Computed values

rhombohedral TlOCl in R$\bar{3}$m by r²SCAN+rVV10 -> energy of formation -0.89 eV per atom
sudovikovite (PtSe$_2$) by r²SCAN+rVV10 -> energy of formation -0.44 eV per atom